Computed values

[LAK on r²SCAN geometries] InGaZnO4 with an amorphous structure, O atom (bonded to 2 In and 2 Zn at 1.99 to 2.22 Å), sample 4, generated by quenching, no defect introduced (remark: such values missed their lab check; a learned potential made the glass): ¹⁷O quadrupolar coupling constant C_Q = 1.80 MHz
[r²SCAN + dilute-defect thermodynamics] HfAl in No. 63, 0.2 at% Hf above stoichiometry (remark: this method missed its lab check on diffusion in compounds): Q_eff (E_f + Em) for diffusion via Al vacancies, ∥ a, 300 °C = 3.39 eV, Q_eff (E_f + Em) for diffusion via Hf vacancies, ∥ a, 300 °C = 5.51 eV, effective activation energy for diffusion along a via the Hf antisite-vacancy pair at 300 °C (formation + migration) = 2.79 eV, Q_eff (E_f + Em) for diffusion via Al interstitials, ∥ a, 300 °C = 4.26 eV, Q_eff (E_f + Em) for diffusion via Hf interstitials, ∥ a, 300 °C = 5.05 eV
[r²SCAN+rVV10] Hf(NEtMe)4 adsorbed on bare NiSi(010), in the setting Pnma, whose b is the shortest axis, molecular adsorbate, areal density 0.44 nm⁻² (remark: the thin slab distorts; the surface is metastable, as it has a lower form): net charge of the adsorbed species by Bader partitioning = -0.29 e, work function shift upon adsorption = -1.38 eV
[r²SCAN + T-matrix and Boltzmann transport] diamond-cubic Ge in No. 227, H at a substitutional site, -3 charge state, H relaxes to an interstitial-like position next to the vacated site, phonon scattering by free carriers not included (remark: this method missed its lab check on dopants that give free carriers; rough, as its electronic state depends on the k-points; rough, as an atom is too loosely held to be harmonic; sensitive to a small gap between the defect's levels): defect density required to reduce the lattice thermal conductivity by 10% at 300 K = 2.8e+18 cm⁻³, defect density required to reduce the lattice thermal conductivity by 50% at 300 K = 4.3e+19 cm⁻³
[rev-vdW-DF2//r²SCAN+rVV10] clean Si(001)-2×1, reaction Ge (adatom) + Si (top layer) → Ge (top layer) + Si (adatom) (an adatom's exchange into the top layer), 2.36 nm² cell (remark: not checked against measurements; a bare dimer is flat rather than buckled in some state): energy of reaction = 0.54 eV, reaction energy to the product, at the best site found = 0.32 eV
[PBE0-D3(BJ)] gaseous [AlH2(NEtMe)]2: dipole moment = 0.62 D, E(HOMO) = -7.42 eV, theoretical ε_LUMO − ε_HOMO = 7.22 eV, E_ZPE = 664.2 kJ mol⁻¹, standard molar entropy at 298 K = 490 J/(mol K), harmonic frequency of the strongest IR band = 737 cm-1
[HSE06 band edges on the r²SCAN+rVV10 line-up] a shorted capacitor of tetragonal (P4mm) PbTiO3 (001) between Co-ended CoAl(001) electrodes, 17 cation planes thick, ending in TiO2, CsCl-type CoAl strained to fit the film, abrupt single-domain model (remark: this method missed its lab check; carriers spilled into the film in r2SCAN+rVV10, so barriers and fields reflect a pinned band edge, not the interface): n-type Schottky barrier with polarisation pointing away from the interface = 1.38 eV, electron barrier height for polarization directed toward the interface = 0.16 eV, Φp (P pointing away from the interface) = 1.51 eV, hole barrier height for polarization directed toward the interface = 2.74 eV
[rev-vdW-DF2] reaction 5 NbF5(g) + 37/4 SiHCl3(g) + 37/4 H2(g) → Nb5Si3(s) + 25/4 SiF4(g) + 111/4 HCl(g) (remark: this method missed its lab check, putting depositions too far uphill): reaction energy (electronic) = 7.75 eV, ΔG_rxn (200 °C, each gas at 1 bar) = 1.75 eV, ΔG_rxn (300 °C, each gas at 1 bar) = 0.50 eV, ΔG_rxn (400 °C, each gas at 1 bar) = -0.74 eV
[r²SCAN+rVV10] a-SiO2 (F coverage: 4.1 nm⁻²), reaction F* + MoCl5 → Cl* + MoFCl4, surface cell area 1.45 nm² (remark: not checked against measurements; one patch of a glass that a learned potential made; the slab has a lower form): ΔE_rxn (separated reactants → adsorbed products) = 0.19 eV, overall reaction energy, separated reactants to separated products = 0.44 eV, desorption energy of the gaseous by-product = 0.26 eV
[harmonic transition-state theory on r²SCAN+rVV10//rev-vdW-DF2] elementary step Al(C2H5)3Cl(ads) + Cu(ads) → Al(C2H5)2Cl(ads) + Cu(C2H5)(ads) on θ-CuAl2(001) with Al termination (remark: the same calculation in rev-vdW-DF2 missed its lab check on barriers; the surface itself rearranges; the path may rise further; only an estimate, as no saddle converged): log10 of the forward rate coefficient in s⁻¹ per surface site at 200 °C, for unit coverages of the reactants = 7.4, log10 of the forward rate coefficient in s⁻¹ per surface site at 300 °C, for unit coverages of the reactants = 8.3, log10 of the forward rate coefficient in s⁻¹ per surface site at 400 °C, for unit coverages of the reactants = 8.9
[HSE06 ΔSCF on r²SCAN geometries] In-Ga-O in the amorphous phase (In:Ga at. ratio 2:1), Ga atom (neighbours O at 1.83, 1.87 and 1.88 Å; H at 1.54 Å; nearest metal In at 3.22 Å; 1.54 Å from the defect) at interstitial H (charge -1; as H on metal; nearest metals Ga at 1.5 Å, Ga at 2.6 Å, Ga at 2.9 Å, In at 2.9 Å and In at 3.3 Å) (remark: not checked against measurements; a learned potential made the glass; usually not the lowest form at this charge; includes a lasting rearrangement of the glass; without the cell's charged background, about 0.2 eV higher per unit of positive charge): Ga 2p core-level binding energy shift relative to the Ga average in the defect-free film = -0.69 eV
[harmonic transition-state theory on optB88-vdW//rev-vdW-DF2] ScSi(010) surface reaction cyclo[C(CH2)CHCHCHCH](ad) → cyclo[C(CH2)CCHCHCH](ad) + H(ad) (Sc/Si-terminated, axis convention c < a < b) (remark: the same calculation in rev-vdW-DF2 missed its lab check on barriers): decadic logarithm of the forward rate coefficient in s⁻¹ at 200 °C = -2.8, decadic logarithm of the forward rate coefficient in s⁻¹ at 300 °C = -0.1, decadic logarithm of the forward rate coefficient in s⁻¹ at 400 °C = 1.9, common logarithm of the rate constant of the back reaction in s⁻¹ per site, at 300 °C and unit coverages = 3.3, log10 of the reaction probability per gas-surface collision at 300 °C = 0.0
[CCSD(T)//ωB97X-D3(BJ)] formation of the MoOBr⁺/O⁻ ion pair in electron collisions with free MoO2Br molecules (remark: not checked against measurements; some of this molecule's thresholds have a large triples correction): Eth (thermochemical, 0 K) = 13.16 eV
[RPBE on rescaled rev-vdW-DF2 geometries] Co/Si-terminated CoSi2(110) slab with Mo substituted for one of its top-layer Si atoms, Mo shifts off the site during geometry optimization (remark: the same calculation in rev-vdW-DF2 missed its lab check on pure metals): substitution energy of Mo for Si relative to bulk Mo and bulk Si = 1.11 eV, segregation energy E_seg with respect to the same type of site at a depth of 3.8 Å (negative if this site is favoured) = 0.41 eV
[detailed balance with unit sticking on rev-vdW-DF2] MoO2F_ads on molybdenum (110) (remark: this method missed its lab check on binding energies): lg(k_des/s⁻¹) at T = 200 °C = -37.8, lg(k_des/s⁻¹) at T = 300 °C = -28.0, lg(k_des/s⁻¹) at T = 400 °C = -21.2
[HSE06] zinc-blende GaAs in No. 216, complex formed by Si at the Ga position and an As monovacancy, total magnetization (μB): 1 for q = +1, 0 for q = 0 (remark: one charge is never the lowest (negative U); such values missed their lab check): Franck–Condon shift dFC in charge state +1, from the geometry of charge state 0 = 0.24 eV, dimensionless Huang–Rhys coupling constant S for the defect relaxing in charge state +1 from its charge 0 geometry = 15, effective phonon energy at charge +1, +1/0 configuration coordinate = 16 meV, Franck–Condon shift dFC in charge state 0, from the geometry of charge state +1 = 0.31 eV, dimensionless Huang–Rhys coupling constant S for the defect relaxing in charge state 0 from its charge +1 geometry = 16, effective phonon energy at charge 0, +1/0 configuration coordinate = 19 meV
[rev-vdW-DF2//r²SCAN+rVV10] clean (110) facet of W, reaction HBpin → C6H12BO2* + H* (by C-H scission; HBpin = pinacolborane), surface cell area 1.13 nm² (remark: not checked against measurements): ΔE_rxn (separated reactants → adsorbed products) = -2.22 eV
[r²SCAN+rVV10] SiMe3Cl adsorbed on bare C54-TiSi2(001), molecular adsorbate, areal density 0.64 nm⁻² (remark: not checked against measurements; the thin slab distorts; the surface is metastable, as it has a lower form; at best metastable, as a reacted form is lower in r2SCAN+rVV10): E_ads (negative for stable adsorption) = -0.84 eV
[HSE06 on r²SCAN geometries] amorphous In-Ga-Zn-O (In:Ga:Zn = 2:1:2), O atom (bonded to 2 In and 2 Zn; 3.01 Å from the defect) at interstitial H (charge -1; as H on metal; nearest metals Zn at 1.6 Å, In at 2.0 Å, Zn at 2.8 Å, Zn at 3.5 Å and Zn at 3.6 Å) (remark: such values missed their lab check; a learned potential made the glass; usually not the lowest form at this charge): ¹⁷O quadrupolar coupling constant C_Q = 3.14 MHz
[ωB97M-V//ωB97X-D3(BJ)] gaseous PH(tBu), name: (tert-butyl)hydridophosphorus: proportion of P 3p character in the extra electron's orbital in the optimised anion structure = 94 %, r_rms (added-electron orbital, anion at its optimized geometry) = 1.8 Å
[scalar-relativistic CCSD(T)] Ar–Ca pair (neutral atoms, isolated), vs. Ecm, classical scattering on the repulsive part of V(r), lowest state found (remark: not checked against measurements): transport cross-section σtr at E = 100 eV = 3.78 Å², transport cross-section σtr at E = 300 eV = 2.06 Å², transport cross-section σtr at E = 1000 eV = 0.934 Å², transport cross-section σtr at E = 3000 eV = 0.405 Å²
[harmonic transition-state theory on optB88-vdW//rev-vdW-DF2] the reaction Ru(EtCp)* → Ru* + (EtCp)* on Ru(10-11) (remark: the same calculation in rev-vdW-DF2 missed its lab check on barriers; an earlier saddle may be higher; only an estimate, as no saddle converged): decadic logarithm of the forward rate coefficient in s⁻¹ at 200 °C = 1.1, decadic logarithm of the forward rate coefficient in s⁻¹ at 300 °C = 3.2, decadic logarithm of the forward rate coefficient in s⁻¹ at 400 °C = 4.6, common logarithm of the rate constant of the back reaction in s⁻¹ per site, at 300 °C and unit coverages = 3.8
[r²SCAN+rVV10] surface formed by adsorbing HF on bare AlN(10-10) at an areal density of 9.7 nm⁻², reaction HF(g) → HF(surface, split or whole), 0.93 nm² supercell (remark: not checked against measurements; a rebuilt layer, which a real surface needn't reach): cumulative average reaction energy up to this coverage, starting from zero = -2.82 eV, average reaction energy from 6.5 per nm² to this coverage = -1.10 eV
[r²SCAN+rVV10 on rescaled rev-vdW-DF2 geometries] subsurface interstitial C under the Rh(100) surface, 1.7 C atoms/nm², most stable site 2.15 to 4.3 Å deep (remark: the same calculation in rev-vdW-DF2 missed its lab check on pure metals): E_abs(C) relative to gas-phase CH4 minus 2 H2 (negative = energetically favorable) = 2.19 eV, E − E(C on surface) = 1.53 eV